Simulation summary

r2SCAN+D4 predicts that Bi substituting for S (site 3 of 3) in hexagonal Ga2S3 [P61] (1 in 18) has a total spin moment ms of the cell of 1 μ_B and a maximum local spin moment of 0.302 μ_B.
HSE06 predicts that a lutetium-for-cadmium substitution in zinc-blende CdS [No. 216] (1/16 substitution) has a computed widest gap in the density of states around EF of 2.130 eV and a computed energy of the lowest unoccupied state relative to the highest occupied state of 0.000 eV. In experiments on undoped CdS (sphalerite, F-43m), the band gap is 2.42 eV (298 K).
GGA-PBEsol gives the (100) tetragonal Hf2In5 surface [No. 127] (d_slab = 15.3 Å) a surface formation energy of 1.4 J m⁻².
r2SCAN+rVV10 gives neutral interstitial germanium in rhombohedral PbGe2Br6 [No. 166] (supercell size: 36 atoms, reference: pure elements) a formation enthalpy of 2.4 eV.
GGA-PBEsol gives cubic Rb2ZrBr6 [No. 225] a formation energy from the elements of -1.8 eV atom⁻¹.
r²SCAN gives the (100) orthorhombic Mg3S2Se surface [No. 71] (d_slab = 3.7 Å) a VBM depth below vacuum of 5.7 eV.
r2SCAN+D3(BJ)+SOC predicts that a neutral lanthanum vacancy (14-fold site) in tetragonal Mg3La4Zn [No. 123] (32-site supercell) has a DOS within ~0.4 eV of EF of 1.002 states/eV per atom.
HSE06 predicts that C substituting for Al in Ca4Al6O13 [I-43m] (1 in 12) (remark: doubtful: it includes the strain energy of another functional's geometry) has a ΔE_sub of 7.8 eV.
LDA gives orthorhombic GaAl2B2N5 [No. 44] (remark: doubtful: it includes the strain energy of another functional's geometry) a formation energy from the elements of -1.2 eV atom⁻¹.
vdW-DF-cx predicts that a (110) surface slab of ZrRhCuIn (roughly 9 angstroms thick) has a DOS within ~0.2 eV of EF of 0.713 states/eV per atom.
r²SCAN predicts that the (11-20) surface of Sc3HfC2S2 [P3m1] (8.5 Å film) has a work function φ of 3.3 eV.
HSE06 predicts that a neutral iridium-on-scandium antisite in orthorhombic Sc2IrInO8 [No. 65] (supercell size: 24 atoms, reference: pure elements) (remark: doubtful: it includes the strain energy of another functional's geometry) has a formation enthalpy of 6.7 eV.
LDA predicts that a neutral oxygen vacancy in cubic Sc3SnO [No. 221] (supercell size: 35 atoms, reference: pure elements) (remark: doubtful: it includes the strain energy of another functional's geometry) has a formation enthalpy of 6.5 eV.
HSE06 predicts that monoclinic TiGeO4 [No. 12] has a volume per atom of 11 Å3/atom.
HSE06 gives the (110) cubic Mn2IrAl surface [No. 216] (d_slab = 4.1 Å) (remark: doubtful: it includes the strain energy of another functional's geometry) a surface formation energy of 1.5 J m⁻².
GGA-PBEsol gives the (100) surface of TbCo2B2 [I4/mmm] (3.5 Å film) (remark: not the ground state) a DOS within ~0.2 eV of EF of 2.276 states/eV per atom, a spin polarization near the Fermi level of -76.00 % and a maximum local spin moment of 5.783 μ_B.
HSEsol gives the (010) monoclinic BaLa5Sb6 surface [No. 12] (d_slab = 6.9 Å) (remark: doubtful: it includes the strain energy of another functional's geometry) a surface formation energy of 1.1 J m⁻².
HSE06 predicts that monoclinic In8TeSeS2 [No. 8] has a DOS within ~0.4 eV of EF of 0.220 states/eV per atom.
r²SCAN gives rhombohedral MgFe6Ge4 [No. 166] a lattice constant a of 5.094 Å, a lattice constant c of 20.05 Å, a density of 7.184 g/cm³, a mean distance to the closest neighbouring atom of 2.509 Å and a smallest interatomic separation of 2.486 Å.
SCAN+rVV10 predicts that monoclinic Bi2TeSe2 [No. 8] has a formation energy from the elements of -0.2 eV atom⁻¹. When Bi2TeSe2 (R-3m) is measured, the formation enthalpy is -128 kJ/mol.
r²SCAN predicts that a neutral copper vacancy in orthorhombic PtNiCuAl [No. 47] (32-site supercell) has an average nearest-neighbor outward relaxation at the defect site of -0.031 Å and a largest displacement of a host atom of 0.052 Å.
LDA gives As substituting for O in hexagonal LiO [P63/mmc] (25% As) (remark: doubtful: the moment doesn't fit the electron count, so bands are partly filled on this k-mesh) a total spin moment ms of the cell of 0.704 μ_B and a maximum local spin moment of 0.325 μ_B.
AM05+U gives monoclinic Mg2ZnNiO4 [No. 6] a total magnetic moment per atom of 0.2 μ_B/atom.
HSE06 predicts that monoclinic Pt4Ag2SeS5 [No. 8] has a formation energy from the elements of -0.4 eV atom⁻¹.
GGA-PBEsol gives tetragonal Ba2AuSb [No. 123] a DOS within ~0.4 eV of EF of 0.388 states/eV per atom, a polycrystalline shear modulus in the Voigt-Reuss-Hill approximation of 18.99 GPa, a Hill-averaged Young's modulus of 48.53 GPa, an elastic stiffness constant C11 of 60.23 GPa, an elastic stiffness constant C12 of 20.06 GPa and an elastic stiffness constant C13 of 27.15 GPa.
GGA-PBEsol gives K2NaYCl6 [R-3] a bulk modulus B of 18 GPa.
r2SCAN+D3(BJ)+SOC gives a neutral Se vacancy in NbSnS2Se2 [P-3m1] (24-atom cell) a DOS within ~0.4 eV of EF of 0.237 states/eV per atom.
r²SCAN predicts that a neutral antimony-on-indium antisite (site 3 of 3) in orthorhombic In3AlPSb3 [No. 25] (32-site supercell) has an average nearest-neighbor outward relaxation at the defect site of 0.128 Å and a largest displacement of a host atom of 0.136 Å.
GGA-PBEsol gives rhombohedral SrHfSb2 [No. 166] a volume per atom of 29 Å3/atom.
TM predicts that a neutral interstitial oxygen atom in trigonal TaCr3Al2C2 [No. 156] (supercell size: 32 atoms, reference: pure elements) (remark: doubtful: it includes the strain energy of another functional's geometry) has a formation enthalpy of -2.3 eV.
HISS predicts that a (100) surface slab of CuNb2O6 (thickness: approx. 11 Å, indexing: ordered cell, substitution: S for outermost O) has a maximum local spin moment of 0.795 μ_B.
r²SCAN gives a neutral oxygen vacancy (site 2 of 6) in orthorhombic BaSe2Mo2O11 [No. 36] (32-site supercell) an average nearest-neighbor outward relaxation at the defect site of 0.162 Å and a largest displacement of a host atom of 0.237 Å.